{"formula": "TaC", "sg": "P-62m", "case": "lattice fixed to that of TaN", "xc": "LDA", "mean nearest-neighbour distance [Å]": 2.101, "mean bond length between the C site and its 5 nearest neighbours [Å]": 2.117}
{"formula": "HfSiO4", "sg": "I41/amd", "case": "+3% shear strain between [110] and [001]", "xc": "PBEsol", "mean nearest-neighbour distance [Å]": 1.708, "shortest center-to-vertex distance in the Hf coordination polyhedron [Å]": 2.092, "longest center-to-vertex distance in the Hf coordination polyhedron [Å]": 2.269}
{"formula": "Sn2SbPCl2", "case": "2D sheet", "xc": "r2SCAN", "mean nearest-neighbour distance [Å]": 2.437, "thickness d from the bottommost to the topmost atom [Å]": 3.711, "unit cell dimension a [Å]": 4.156, "b lattice parameter [Å]": 7.186, "mean bond length between the Sb site and its 3 nearest neighbours [Å]": 2.807}
{"formula": "W2MoTe2SSe3", "case": "2D sheet, ε_biax = +0.75% in plane", "xc": "PBE", "mean nearest-neighbour distance [Å]": 2.549, "thickness d from the bottommost to the topmost atom [Å]": 3.873, "shortest center-to-vertex distance in the Se coordination polyhedron [Å]": 2.543, "longest center-to-vertex distance in the Se coordination polyhedron [Å]": 2.565}
{"formula": "ScPb2BiO6", "sg": "Pmm2", "case": "lattice fixed to that of ScPb2NbO6", "xc": "r2SCAN", "mean nearest-neighbour distance [Å]": 2.098, "mean bond length between the Bi site and its 5 nearest neighbours [Å]": 2.037}
{"formula": "Pd3Ni3GeSi2", "sg": "P-6", "case": "+1.5% biaxial (0001) strain at constant perpendicular cell length", "xc": "PBE", "mean nearest-neighbour distance [Å]": 2.423, "shortest center-to-vertex distance in the Si coordination polyhedron [Å]": 2.370, "longest center-to-vertex distance in the Si coordination polyhedron [Å]": 2.540}
{"formula": "Mn3CoSi4", "sg": "R3", "case": "-3% uniaxial strain along [0001], other dimensions held", "xc": "PBE", "mean nearest-neighbour distance [Å]": 2.265, "shortest center-to-vertex distance in the Co coordination polyhedron [Å]": 2.217, "longest center-to-vertex distance in the Co coordination polyhedron [Å]": 2.751}
{"formula": "SnHfSiO6", "sg": "P2", "case": "lattice fixed to that of SnGeSiO6", "xc": "PBE", "mean nearest-neighbour distance [Å]": 1.734, "mean bond length between the Hf site and its 4 nearest neighbours [Å]": 1.896}
{"formula": "SiGa", "sg": "I-4m2", "case": "lattice fixed to that of SiSn", "xc": "r2SCAN", "mean nearest-neighbour distance [Å]": 2.767, "mean bond length between the Ga site and its 6 nearest neighbours [Å]": 2.859}
{"formula": "ordered Hf0.8Zr0.2N", "sg": "I4/mmm", "case": "+2% biaxial (001) strain at constant perpendicular cell length", "xc": "r2SCAN", "mean nearest-neighbour distance [Å]": 2.256, "shortest center-to-vertex distance in the Hf coordination polyhedron [Å]": 2.238, "longest center-to-vertex distance in the Hf coordination polyhedron [Å]": 2.307}
{"formula": "GaSbTe3", "case": "sheet", "xc": "PBEsol", "mean nearest-neighbour distance [Å]": 2.874, "thickness d from the bottommost to the topmost atom [Å]": 6.986, "unit cell dimension a [Å]": 4.094, "mean bond length between the Ga site and its 6 nearest neighbours [Å]": 2.866}
{"formula": "BaPbZr2O6", "sg": "Pmm2", "case": "+3% biaxial (001) strain at constant perpendicular cell length", "xc": "LDA", "mean nearest-neighbour distance [Å]": 2.199, "shortest center-to-vertex distance in the O coordination polyhedron [Å]": 2.015, "longest center-to-vertex distance in the O coordination polyhedron [Å]": 2.156}
{"formula": "VHfTaS6", "sg": "P3m1", "case": "lattice fixed to that of VHfTaSe6", "xc": "PBE+D3(BJ)", "mean nearest-neighbour distance [Å]": 2.484, "mean bond length between the S site and its 3 nearest neighbours [Å]": 2.485}
{"formula": "Cu3In2AlO6", "sg": "C2/m", "case": "+2% [100] uniaxial strain, lateral dimensions fixed", "xc": "PBEsol", "mean nearest-neighbour distance [Å]": 1.919, "shortest center-to-vertex distance in the O coordination polyhedron [Å]": 1.828, "longest center-to-vertex distance in the O coordination polyhedron [Å]": 2.190}
{"formula": "ZrMoSe2Te2", "case": "2D sheet, lattice fixed to that of ZrVSe2Te2", "xc": "LDA", "mean nearest-neighbour distance [Å]": 2.627, "thickness d from the bottommost to the topmost atom [Å]": 3.521, "mean bond length between the Mo site and its 6 nearest neighbours [Å]": 2.652}
{"formula": "RuNiCu", "sg": "P3m1", "case": "lattice fixed to that of CoNiCu", "xc": "PBE", "mean nearest-neighbour distance [Å]": 2.478, "mean bond length between the Ru site and its 12 nearest neighbours [Å]": 2.532}
{"formula": "SrTiO3", "sg": "P4mm", "xc": "PBEsol", "remark": "doubtful", "mean nearest-neighbour distance [Å]": 2.079, "c lattice constant [Å]": 3.905}
{"formula": "Al4AsSb3", "sg": "R3m", "case": "+3% biaxial strain in the (0001) plane, other dimensions held", "xc": "PBEsol", "mean nearest-neighbour distance [Å]": 2.633, "shortest center-to-vertex distance in the Al coordination polyhedron [Å]": 2.489, "longest center-to-vertex distance in the Al coordination polyhedron [Å]": 2.695}
{"formula": "ordered GaAs0.875P0.125", "sg": "P3m1", "case": "-2.4% biaxial (0001) strain at constant perpendicular cell length", "xc": "PBEsol", "mean nearest-neighbour distance [Å]": 2.389, "shortest center-to-vertex distance in the Ga coordination polyhedron [Å]": 2.348, "longest center-to-vertex distance in the Ga coordination polyhedron [Å]": 2.436}
{"formula": "MgHg3Zn2S6", "sg": "P3m1", "case": "on the lattice of CdHg3Zn2S6", "xc": "PBE", "mean nearest-neighbour distance [Å]": 2.471, "mean bond length between the Mg site and its 4 nearest neighbours [Å]": 2.487}
{"formula": "MoTe2", "case": "2D sheet, uniaxially strained in-plane by +1.5%, normal to a shortest lattice vector", "xc": "LDA", "mean nearest-neighbour distance [Å]": 2.689, "thickness d from the bottommost to the topmost atom [Å]": 3.573, "shortest center-to-vertex distance in the Mo coordination polyhedron [Å]": 2.689, "longest center-to-vertex distance in the Mo coordination polyhedron [Å]": 2.699, "resulting in-plane strain in the transverse direction [%]": -0.303}
{"formula": "Zr3Ti4N7", "sg": "Immm", "case": "-3% biaxial (100) strain at constant perpendicular cell length", "xc": "PBE", "mean nearest-neighbour distance [Å]": 2.120, "shortest center-to-vertex distance in the Ti coordination polyhedron [Å]": 2.096, "longest center-to-vertex distance in the Ti coordination polyhedron [Å]": 2.173}
{"formula": "BiAsTe", "sg": "P3m1", "case": "lattice fixed to that of BiSbTe", "xc": "PBE+D3(BJ)", "mean nearest-neighbour distance [Å]": 2.963, "avg. 1NN shell distance (As site) [Å]": 2.945}
{"formula": "Al2AsBi", "sg": "R3m", "case": "lattice fixed to that of Al2AsSb", "xc": "PBEsol", "mean nearest-neighbour distance [Å]": 2.506, "mean bond length between the Bi site and its 4 nearest neighbours [Å]": 2.648}